Simulation summary

Within LAK on r²SCAN geometries, an O atom (bonded to 2 In and 2 Zn; 3.24 Å from the defect) at interstitial H (charge +1; as a hydroxyl; nearest metals Zn at 2.3 Å, In at 2.5 Å, Zn at 2.8 Å, In at 2.9 Å and Zn at 3.1 Å) in non-crystalline InGaZnO4 formed by cooling at 270 kelvin per picosecond (remark: such values missed their lab check; a learned potential made the glass; the sign means little, as η is near 1) is found to have a C_Q(¹⁷O) of -1.56 MHz.